Task: estimate the PBE result for Cd₃Cs₄Pt₈Zn (P2/m, #10).
Answer: ΔE_f -0.23 eV/atom

Task: estimate the vdW-DF3-opt2 result for ThTe2I2 (C2/m).
Answer: ΔE_f -0.99 eV/atom

Task: estimate the DFT code (LDA) result for antimony in germanium (001) strained by −3.9% and exposed to hydrogen at Δμ = −0.34 eV.
Answer: specific surface energy 0.721 J/m2, Δμ at which the surface clears -0.653 eV, absolute chemical potential offset from the nearest phase boundary 0.26 eV and energy change on segregation -1.43 eV

Q: What does r2SCAN+rVV10 give for the Ca₄H₁₂Rh₃ (100) surface (Im3̄m, #229)?
A: The surface formation energy is 1.28 J/m2.

Q: What does r²SCAN give for H₂Pt₁₁Ti₃ (C222, #21)?
A: The D_calc is 17.31 g/cm^3, the decomposition energy ΔE_d (compound minus competing phases) is 37 meV atom⁻¹, the atomization energy per atom is 5.75 eV/atom and the Fermi-level density of states is 0.35 per eV per atom.

Q: What does r²SCAN give for the AcGaPdSi₂ (100) surface (I4mm, #107)?
A: The vacuum work function is 3.73 eV.

Q: What does r²SCAN give for CO₅Y₂ (Cmcm, #63)?
A: The ΔE_f is -3.06 eV/atom.

Q: What does r²SCAN give for GeNV₃ (Cmcm, #63)?
A: The ΔE_f is -0.80 eV/atom.

Q: What does r²SCAN give for Si in Ge(001) at −1.5% strain under As at Δμ = −0.25 eV?
A: The specific surface energy is 0.599 J/m2, the absolute chemical potential offset from the nearest phase boundary is 0.45 eV and the energy change on segregation is 0.0093 eV.

Q: What does PBE give for the B₂Ir₂Sr (001) surface (I4/mmm, #139)?
A: The vacuum work function is 2.20 eV.

Task: estimate the r2SCAN+D4 result for FSY (P2₁3, #198).
Answer: total magnetic moment per atom 0.00 μB per atom

Q: What does our DFT code (PBEsol) give for Si: silicon with 1 Ni, 1 P and 2 H added, and 2 Si removed, structure b0587f?
A: The energy relative to the starting structure is 0.91 eV.

Q: What does r2SCAN+rVV10 give for the (20-1) surface of K2Zn3O4 (C2/c)?
A: The surface formation energy is 0.82 J/m2.

Q: What does r²SCAN give for O₃Rb₂Sn₂ (Imma, #74)?
A: The ΔE_f is -1.57 eV/atom.

Task: estimate the VASP (PBEsol with hybrid band edges) result for GaP with 10^16.72 zinc dopant atoms per cubic centimetre, synthesized at 850 °C with the anion share set to 0.48.
Answer: log₁₀ of the free-hole density n_h in cm⁻³ 16.70, decimal logarithm of the solubility in atoms per cubic centimetre 19.75 and supersaturation (μ − μ_sat) -1.15 eV

Task: estimate the golden rule on k·p from HSE with spin-orbit coupling, exact exchange interpolated by composition result for the AlIn₃Sb₄ structure under an imposed strain of −1.3%.
Answer: radiative recombination constant B 1.72 10⁻¹⁰ cm³/s

Task: estimate the r²SCAN result for BaRu₄Sc₅ (P4/nmm, #129).
Answer: total magnetic moment per atom 0.00 μB per atom

Task: estimate the VASP (mBJ) result for a 10-µm-thick 3C-GaN drift layer with a doping concentration of 4 × 10¹⁶ cm⁻³.
Answer: hole-initiated impact ionisation threshold (E_th,h) 4.04 eV

Task: estimate the r²SCAN result for Ir₂MgSb₂Zr (I4̄2d, #122).
Answer: total magnetic moment per atom 0.00 μB per atom

Q: What does HSE06 give for cubic perovskite CsF₃Sn?
A: The calculated minimum direct band gap is 2.32 eV.

Task: estimate the HSE (25% exact exchange in Si, 33% in Ge) defect energies with mass action result for Si_(1−x)Ge_x (x = 40%) doped with 10^20 cm⁻³ B and grown at 750 °C (remark: an upper limit).
Answer: log₁₀ of the concentration of compensating charges in cm⁻³ 12

Task: estimate the r2SCAN+rVV10 result for the O₅TiU (001) surface (P222₁, #17) (another cut).
Answer: surface formation energy 0.95 J/m2

Task: estimate the r²SCAN result for Al₂La₂MgS₇ (P4̄2₁m, #113).
Answer: ΔE_f -1.84 eV/atom

Task: estimate the r²SCAN result for Ca₅Pd₂Si (I4/mcm, #140).
Answer: D_calc 3.48 g/cm^3, atomization energy per atom 3.47 eV/atom and Fermi-level density of states 0.507 per eV per atom

Task: estimate the r²SCAN result for GaLa₂Rh₃ (R3̄m, #166).
Answer: total magnetic moment per atom 0.00 μB per atom

Task: estimate the r2SCAN+rVV10 result for CsPd₃Te₂ (R3̄m, #166) (remark: the magnetic order is undecided).
Answer: total magnetic moment per atom 0.04 μB per atom

Q: What does HSE06 with PBE spin-orbit shift and PBE potential alignment give for the anion-first InP-on-InAs heterojunction at a strain of −2.2% (remark: positive if it keeps its carrier in the second material)?
A: The valence-band lineup is 0.418 eV and the CBO is 0.538 eV.

Task: estimate the r²SCAN result for orthorhombic IrSi.
Answer: total magnetic moment per atom 0.00 μB per atom

Q: What does B3LYP-D3(BJ) give for SiH2Cl(SMe), 300 °C?
A: The transition-state energy on oxide is 0.57 eV and the reaction energy (oxide surface) is -0.37 eV.

Q: What does r²SCAN give for K13Mg(PO4)Te6 (R-3m)?
A: The calculated band-gap energy is 2.62 eV.

Task: estimate the r²SCAN result for the (100) surface of rock-salt PbTe (Fm-3m).
Answer: surface formation energy 0.23 J/m2

Task: estimate the r2SCAN+rVV10 result for half-Heusler YNiBi (F-43m).
Answer: volume per atom 22.1 Å³/atom